formula  system  theory  remark  log10 of the net turnover frequency in s⁻¹ at 150 °C, neglecting competing reactions  log10 of the net turnover frequency in s⁻¹ at 250 °C, neglecting competing reactions  log10 of the net turnover frequency in s⁻¹ at 350 °C, neglecting competing reactions  log10 of the net turnover frequency in s⁻¹ at 450 °C, neglecting competing reactions
bare Cu(111)  reaction Ir(MeCp)(chd) → Ir(MeCp)* + chd* (Ir(MeCp)(chd) = (1,3-cyclohexadiene)(methylcyclopentadienyl)iridium), 0.88 nm² cell, gas at 10 Pa  transition-state theory on rev-vdW-DF2//r2SCAN+rVV10  this method missed its lab check on sticking probabilities; a by-product's leaving isn't counted; the product can fall back, so it assumes a further step that takes 1 s; with estimated vibrations  -4.6  -4.9  -6.0  -6.7
methylated amorphous SiO2 with 2.8 Si-CH3/nm² and 1.4 OH/nm² (model of SiOCH)  reaction C4H11O3Si* + H2 → Si(nBu)(OH)3 + H* at a full inhibitor layer of butyltrihydroxysilane (bound by Si(nBu)(OH)3 → SiC4H11O3* + H*; 2.8 per nm²), 1.45 nm² cell, gas at 10 Pa  transition-state theory on HSE06-D3(BJ)//r2SCAN+rVV10  r2SCAN+rVV10 missed its lab check on layers' densities and losses; one patch of a glass that a learned potential made; the slab may have a lower form  -27.8  -21.9  -18.0  -15.2